First-principles data

Q: What does B2GP-PLYP-D3(BJ)//ωB97X-D3(BJ) give for the gas-phase dissociation WOCl4(NHMe2) → WOCl4 + HNMe2 (remark: not checked against measurements)?
A: The ΔE_diss(0 K) is 1.18 eV.

Task: estimate the ωB97M-V//ωB97X-D3(BJ) result for gaseous MnS (name: manganese monosulfide) (remark: not checked against measurements; a ground state's spin is unsure).
Answer: adiabatic electron affinity Eea 1.83 eV and E(neutral) − E(anion) at the anion's equilibrium geometry 1.91 eV

Task: estimate the hybrid DFT (HSE06) result for the V_O–Sn_Si complex in low quartz (SiO₂) (net spin 1 μB at charge +1 and 0 μB at charge 0) (remark: one charge is never the lowest (negative U); such values missed their lab check).
Answer: lattice relaxation energy in charge state +1, starting from the relaxed structure of charge state 0 1.98 eV and lattice relaxation energy in charge state 0, starting from the relaxed structure of charge state +1 2.44 eV

Q: What does HSE06 + one-dimensional multiphonon theory give for the V_O–V_O complex in ZnO (net spin 1 μB at charge +1 and 0 μB at charge 0) (remark: one charge is never the lowest (negative U); the pair isn't bound at some charges; other routes probably dominate; depends on where the coupling is taken; such values missed their lab check badly, and real capture can be far faster)?
A: The hole capture cross section by direct multiphonon emission at 300 K for the defect in charge state 0 is 4.7e-19 cm², the hole capture cross section by direct multiphonon emission at 150 K for the defect in charge state 0 is 2.6e-19 cm², the hole capture cross section by direct multiphonon emission at 450 K for the defect in charge state 0 is 9.4e-19 cm², the hole capture coefficient Cp at 300 K by direct multiphonon capture, initial charge state 0 is 4.2e-12 cm³/s and the activation energy of the hole capture cross section near 300 K for charge state 0 is 0.04 eV.

Task: estimate the HSE06-D3//r2SCAN+rVV10 result for AlMe3 adsorbed on Ge(111) with one H on each top Ge atom (coverage 0.80 per nm², intact) (remark: not checked against measurements).
Answer: ΔE_ads relative to ½ Al2(CH3)6(g) -0.07 eV

Q: What does LAK + Boltzmann transport with a constant relaxation time give for orthorhombic Ga₄NiY (space group Cmcm) (r2SCAN structure, axes a < c < b) (remark: the same calculation in r2SCAN missed its lab check on Hall coefficients for a constant mean free path)?
A: The ordinary Hall coefficient for B ∥ a and ωcτ ≪ 1 at 295 K (RH < 0 for electrons) is 1.98 ×10⁻¹⁰ m³/C, the low-field Hall coefficient R0 for H ∥ b at T = 295 K is 2.00 ×10⁻¹⁰ m³/C, the 295 K low-field ordinary Hall coefficient (B along c, electrons negative, holes positive) is 2.46 ×10⁻¹⁰ m³/C and the direction-averaged ordinary low-field Hall coefficient RH at 295 K (negative for electrons) is 2.15 ×10⁻¹⁰ m³/C.

Q: What does CCSD(T)//ωB97X-D3(BJ) give for the dissociation of an isolated CF₃CO molecule into CF₃C and O⁻ upon capture of a free electron (parent molecule: trifluoroacetyl radical) (remark: not checked against measurements)?
A: The reaction threshold energy from thermochemistry at 0 K is 6.57 eV.

Q: What does DFT (PBEsol) give for P42/nmc tetragonal Hf₀.₅Zr₀.₅O₂, Sb on 12.5% of cation sites, compensating O vacancies on 3.12% of O sites (stress-free, one quasi-random Hf14Zr14Sb4O62 cell) (remark: not checked against measurements; the tetragonal cell is distorted, and is tetragonal only on average)?
A: The mean electronic dielectric constant is 5.59.

Q: What does scalar-relativistic CCSD(T) give for an isolated pair of neutral Ne and Zr atoms (lowest electronic state found, head-on collision, by centre-of-mass energy) (remark: not checked against measurements)?
A: The distance of closest approach at 3000 eV is 0.3052 Å.

Task: estimate the HSE06 ΔSCF on r2SCAN+rVV10 geometries result for an Al atom (in AlCl; bonded to Cl, and to 3 O of the surface) of the adsorbed product of the step O-H* + O-AlMeCl* → (O)2AlCl* + CH4 (earlier: AlMe2Cl monomer binds at O-H and loses Me as CH4) on hydroxylated α-Al₂O₃(0001) surface with 15.3 bridging OH groups per nm² (coverage 0.73 per nm²) (remark: its lab check passed, but had no case like this; its calibration, in a metal, may not carry over; the product may have lower forms).
Answer: binding energy Eb of the aluminum 2p3/2 level with respect to the vacuum level of the surface without adsorbates (calibrated to one measured line) 77.98 eV

Q: What does hybrid DFT (HSE06) give for P_In in InN (charge +2)?
A: The minimum principal value of the onsite force-constant tensor Φii of the phosphorus atom is 31.5 eV/Å², the intermediate principal on-site spring constant k_mid of phosphorus is 31.7 eV/Å² and the largest eigenvalue of the on-site force-constant matrix of P is 31.7 eV/Å².

Task: estimate the HSE06 ΔSCF on r2SCAN+rVV10 geometries result for a surface O atom (bonded to 3 Hf, and to Mo of the adsorbate; 0.3 Å below the adsorbate-free surface's top heavy atom) beside intact adsorbed MoF6 on bare (-111) surface of monoclinic HfO₂ (coverage 0.76 per nm²) (remark: its lab check passed, but had no case like this; at best metastable, as a reacted form is lower; less sure, as electrons probably drifted into a level that the hole pulls down).
Answer: binding energy Eb of the oxygen 1s level with respect to the vacuum level of the surface without adsorbates (calibrated to one measured line) 537.40 eV and O 1s BE shift from the substrate signal 1.91 eV

Q: What does r2SCAN+rVV10//rev-vdW-DF2 give for the reaction SiCl3CH3* → SiCl2CH3* + Cl* on Si-terminated NiSi2(111) (remark: the same calculation in rev-vdW-DF2 missed its lab check)?
A: The forward activation barrier from the adsorbed reactant is 0.82 eV and the ETS relative to the gas-phase reactant is 0.39 eV.

Task: estimate the a collision-limit estimate on ωB97M-V//PBE0-D3(BJ) result for the gas-phase reaction Cu(hfac)2(thf) → Cu(hfac)2 + THF (hfac: hexafluoroacetylacetonato, thf: tetrahydrofuran) (remark: not checked against measurements).
Answer: upper bound on log10(k∞/s⁻¹) at 200 °C 11.5 and upper bound on log10(k∞/s⁻¹) at 300 °C 12.8

Task: estimate the harmonic transition-state theory on optB88-vdW//rev-vdW-DF2 result for the decomposition of adsorbed Mo(N(CH₃)₂)(NH₂) to adsorbed Mo(NH₂) and N(CH₃)₂ on the (001) surface of β-Mo₂N terminated by molybdenum and nitrogen (remark: the same calculation in rev-vdW-DF2 missed its lab check on barriers; the saddle has no imaginary mode on a rigid slab; an earlier saddle may be higher).
Answer: log10(k1/s⁻¹), forward step, T = 200 °C -0.2, log10(k1/s⁻¹), forward step, T = 300 °C 2.1, log10(k1/s⁻¹), forward step, T = 400 °C 3.7 and log10 of the backward rate constant in site⁻¹ s⁻¹ at 300 °C and unit coverages 11.0

Q: What does DFT (r2SCAN) give for the Si_N–Mg_Si complex in β-Si₃N₄ (charge +1, Cs symmetry)?
A: The length of the shortest Si–N bond at the defect center is 1.877 Å and the total magnetic moment (spin contribution) is 0 μB.

Task: estimate the PW6B95-D3(BJ)//ωB97X-D3(BJ) result for the protonolysis reaction Al(CH₃)₂Cl(g) + HCl(g) → Al(CH₃)Cl₂(g) + CH₄(g).
Answer: ΔrH(298 K) -160.0 kJ/mol

Q: What does r2SCAN-D4//PBE0-D3(BJ) give for the gas-phase reaction GaBr3(NHMe2) → GaBr3 + HNMe2 (remark: this method missed its lab check)?
A: The BDE_298 is 146.2 kJ/mol.

Q: What does r2SCAN+rVV10//rev-vdW-DF2 give for the reaction Ti(cyclo[CCHCHCHCH])(CH3)2(Cp)* → Ti(CH3)2(Cp)* + cyclo[CCHCHCHCH]* on N/Ti-terminated TiN(100) (remark: this method puts whole depositions too far uphill)?
A: The reaction energy relative to isolated adsorbed species, without coadsorbate interactions is 0.09 eV.

Task: estimate the hybrid DFT (HSE06) result for B_S in triclinic ordered GeSe₀.₇₅S₀.₂₅ (space group P-1) (an ordered alloy).
Answer: d_min(B–Ge), q = -3 2.09 Å and magnitude of the B displacement from its lattice site for defect charge -3 0.22 Å

Q: What does hybrid DFT (HSE06) give for w-AlN with 8.33% In on the cation sublattice, ordered as complete columns parallel to c (stress-free, Al44In4N48 cell, single domain) (remark: not checked against measurements)?
A: The stiffness coefficient C11 is 386 GPa, the stiffness coefficient C12 is 138 GPa, the stiffness coefficient C13 is 107 GPa, the stiffness coefficient C33 is 374 GPa and the stiffness coefficient C44 is 114 GPa.

Task: estimate the r2SCAN on r2SCAN+rVV10 geometries result for an N atom (in C9H24HfN3; bonded to 2 C and Hf; one of 3 alike) of the adsorbed product of the step O-H* + Hf(NEtMe)4 → O-Hf(NEtMe)3* + HNEtMe on hydroxylated β-Ga₂O₃(010) at a terminal OH coverage of 5.8 nm⁻² and a bridging OH coverage of 5.8 nm⁻² (coverage 0.73 per nm²) (remark: the product may have lower forms).
Answer: ground-state Bader charge of N -1.29 e, Q_Bader of N (final state, incl. core-hole charge) -1.19 e, ΔN_Bader of the adsorbate (core-hole state minus ground state, overestimates charge transfer) 0.13 and max–min spread in initial-state N 1s chemical shifts among like atoms 0.14 eV

Q: What does optB88-vdW//rev-vdW-DF2 give for the reaction cyclo[CCH2CHCHCHCHCHCH]* → CH2CCHCHCHCHCHCH* on Al-terminated θ-CuAl2(001) (remark: not checked against measurements)?
A: The reaction energy relative to isolated adsorbed species, without coadsorbate interactions is -0.76 eV.

Task: estimate the r2SCAN+rVV10 result for polar orthorhombic (space group No. 29) ZrO₂ co-substituted with Gd (6.25% of cation sites) and Ge (3.12% of cation sites) plus compensating O-site vacancies (1.56% of O sites) (stress-free, one quasi-random Zr29Gd2GeO63 cell, single domain, axis 1 the long one and 3 along the polarization as counted from fluorite) (remark: not checked against measurements).
Answer: stress-form piezoelectric constant (e31) -0.87 C/m², stress-form piezoelectric constant (e32) -1.58 C/m², stress-form piezoelectric constant (e15) 0.10 C/m² and stress-form piezoelectric constant (e24) 0.84 C/m²

Task: estimate the RPBE//r2SCAN+rVV10 result for the reaction WCl5 → WCl4* + Cl* (dissociative adsorption) on Ru(0001) clean surface (1.01 nm² cell) (remark: r2SCAN+rVV10 missed its lab check on barriers).
Answer: activation barrier from the adsorbed state 0.14 eV and transition state energy with respect to the isolated reactants -2.31 eV

Task: estimate the ωB97M-V/SMD//B3LYP-D4 result for aqueous-phase scission of the germanium–oxygen bond in GeH₂(SiH₃)-OH (a molecular model for SiGe) by H₃PO₄ (3 further explicit waters, etchant at 1 mol/L, associative path) (remark: this method missed its lab check).
Answer: ΔG‡ component at 25 °C from the electronic energy in vacuum -54.3 kJ/mol, continuum solvation contribution to the Gibbs energy of activation at 25 °C 44.2 kJ/mol, zero-point energy contribution to the Gibbs free energy of activation at 25 °C 3.2 kJ/mol, thermal enthalpy component of the free energy barrier at 25 °C -0.8 kJ/mol and entropic barrier −TΔS‡ at 25 °C 54.1 kJ/mol

Task: estimate the DFT (r2SCAN) result for an O atom (bonded to 1 In, 1 Ga and 1 Zn; 3.60 Å from the defect) at interstitial H (charge +1; as a hydroxyl; nearest metals Zn at 2.4 Å, In at 2.6 Å, In at 2.9 Å, In at 3.1 Å and Ga at 3.2 Å) in amorphous InGaZnO4 of low density (5.24 g/cm³) (remark: not checked against measurements; a learned potential made the glass; without the cell's charged background, about 0.2 eV higher per unit of positive charge; with the core hole its sign may differ).
Answer: initial-state O 1s core-level binding energy shift relative to the O average in the defect-free film 0.33 eV and ΔEB(O 1s, initial state) with respect to the same site in the defect-free cell 0.20 eV

Task: estimate the B2GP-PLYP-D3(BJ)//ωB97X-D3(BJ) result for the gas-phase dissociative electron attachment e⁻ + InMe2(NH2) → InMe2 + NH2⁻ (remark: not checked against measurements).
Answer: reaction threshold energy from thermochemistry at 0 K 2.60 eV

Task: estimate the transition-state theory on optB88-vdW//r2SCAN+rVV10 result for (cyclopentadienyl)tris(dimethylamido)hafnium adsorbed on a full inhibitor layer of 1-hexyne (bound by BuCCH → C6H9* + ½ H2; 5.4 per nm²), less one molecule per cell, on clean W(110) surface (1.48 nm² cell, gas at 10 Pa) (remark: not checked against measurements; with estimated vibrations).
Answer: log₁₀ of the equilibrium fractional surface coverage of the undissociated molecule at 250 °C, reactions excluded -8.2

Q: What does HSE06 on r2SCAN+rVV10 geometries give for ZrO₂:Ce (Pca2₁, Ce on 6.25% of cation sites) ((001) film at -2% biaxial strain, one quasi-random Zr30Ce2O64 cell, lowest unconstrained path found for polarization reversal in 32 formula units) (remark: not checked against measurements)?
A: The switching barrier Eb is 28.8 meV per formula unit.

Task: estimate the r2SCAN+rVV10 result for EtOH adsorbed on GaN(0001), with NH2 on three in four of the top Ga atoms and NH3 on the rest (coverage 0.95 per nm², intact) (remark: not checked against measurements; the slab has an unscreened polarization field).
Answer: E_ads (negative for stable adsorption) -0.48 eV

Q: What does hybrid DFT (HSE06) give for Sb on Si's site next to interstitial F in zinc-blende SiGe (space group F-43m) (an ordered alloy, in its lowest form at each charge) (remark: not checked against measurements)?
A: The V_rel (q = 0) is 18.4 Å3, the (dE_f/dε_∥)_min over orientations, (001) biaxial strain, tension positive, q = 0 is -128 meV/%, the largest (most positive or least negative) strain derivative of the formation energy among defect orientations, (001) biaxial tension, q = 0 is -126 meV/%, the dE_f/dε for uniaxial stress ∥ [110] (ε > 0 in tension, q = 0, min. over orientations) is -73 meV/% and the strain derivative of the defect formation energy for uniaxial stress along [110] (tensile strain positive), charge state 0, maximum over defect orientations is -47 meV/%.